DFT results

[PBEsol] BaIn2Te2Se2 (space group C2): volume per atom = 33.3 Å³/atom